vdW-DF2 predicts that the (110) surface of Ni2Ge3O8 (space group C2/m) (9.8 Å film) (remark: doubtful: it includes the strain energy of another functional's geometry) has a surface energy σ of 1.15 J/m2.
PBEsol predicts that the (100) surface of Sc5CO5 (space group C2/m) (9.4 Å film) has a surface energy σ of 2.49 J/m2.
r2SCAN gives Ca5Ir3O12 (space group P-62m) a D(E) averaged from about 0.4 eV below to about 0.4 eV above E$_{F}$ of 0.516 states/eV per atom.
r2SCAN gives P substituting for N (site 1 of 2) in Sc2Hf3NbN6 (space group C2/m) (1 in 18) (remark: doubtful) a substitution energy of 3.55 eV.
optB88-vdW gives orthorhombic ZnMgSe$_{2}$ (space group Pna2$_{1}$) a calculated min. direct gap of 2.135 eV.
PBEsol predicts that a neutral P vacancy in ThFe4P12 (space group Im-3) (34-atom cell, from the pure elements) (remark: doubtful) has a formation enthalpy of 4.19 eV.
rigid-ion Morse (force field) predicts that BaCa2MgSnSiO8 (space group P3) has a maximum zone-centre vibrational frequency of the computational cell of 883.8 1/cm.
r2SCAN+SOC predicts that Al substituting for Si in MgLaRhSi2 (space group I-4m2) (1 in 10) has a D(E) averaged from about 0.4 eV below to about 0.4 eV above E$_{F}$ of 0.525 states/eV per atom.
r2SCAN predicts that the Bi$_{\mathrm{Ge}}$ defect (site 1 of 5) in monoclinic Sn$_{3}$Si$_{5}$C$_{3}$Ge$_{5}$ (space group Pm) (site fraction 1/10) has an a-axis lattice constant of 6.618 Å, a unit cell dimension b of 3.809 Å, a lattice parameter c of 12.67 Å, a mean dopant–neighbour distance over the 4 closest atoms of 2.582 Å and a ΔV/V (per-atom volumes) of 2.527 %.
HSE12s predicts that the (10$\bar{1}$0) trigonal ZrSc$_{2}$N$_{3}$ surface (space group P$\bar{3}$m1) (film thickness 13.8 Å) (remark: doubtful: it includes the strain energy of another functional's geometry) has a surface energy σ of 2.84 J/m2.
PBEsol gives the Br$_{\mathrm{Se}}$ defect (4-fold site) in monoclinic Bi$_{2}$Se$_{3}$O$_{10}$ (space group C2/c) (site fraction 1/6) a substitution energy of 4.68 eV.
PBEsol gives the Cu$_{\mathrm{Pd}}$ defect in monoclinic Al$_{11}$PdLa (space group C2/m) (site fraction 1/4) a substitution energy of 1.57 eV.